crystal  space group  functional  modulus of rigidity [GPa]  E [GPa]  Poisson's ratio ν  crystal density [g/cc]  bulk modulus B [GPa]  universal elastic anisotropy (A_U)
AgMgCa4  P4/mmm, tetragonal  r2SCAN  12.6  32.3  0.28  2.46  24.8  0.54